Computed values

monoclinic SnZrS<sub>2</sub>Se<sub>2</sub> (Cm, #8) was studied in r2SCAN+D3(BJ), where its mean distance from Se to its 3 nearest neighbours equals 2.705 Å.
Within DFT-PBEsol, monoclinic TiHfSe<sub>3</sub> (P2<sub>1</sub>/m, #11) is found to have a mean distance from Se to its 3 nearest neighbours of 2.600 Å.
Within r2SCAN+rVV10, monoclinic PtMnSe<sub>2</sub>S<sub>2</sub> (P2<sub>1</sub>/m, #11) (superlattice period 2 + 2) is found to have a mean distance from Se to its 3 nearest neighbours of 2.490 Å and a mean distance from S to its 3 nearest neighbours of 2.390 Å.
Within r2SCAN+D3(BJ), monoclinic ordered Zr<sub>0.5</sub>Ti<sub>0.5</sub>Se<sub>2</sub> (C2/m, #12) is found to have a mean distance from Se to its 3 nearest neighbours of 2.621 Å.